First-principles data

At the DFT-PBEsol level, ZnLaCoAl2 in P4/mmm shows a volume per atom of 18.6 Å^3/atom.
According to RPA@PBEsol, TaFeIrZn in F-43m (remark: doubtful: it includes the strain energy of another functional's geometry) has a ΔHf of -0.38 eV atom⁻¹.
At the PET-OMat-S (machine-learned potential) level, ordered In0.5Ga0.5P in R-3m shows a ΔHf of -0.19 eV atom⁻¹.
According to DFT-PBEsol, BZO in C222_1 (in the BaTiO3 lattice) has a mean nearest-neighbor separation of 2.124 angstrom and a Zr-site bond length averaged over the 6 nearest neighbours of 2.021 angstrom.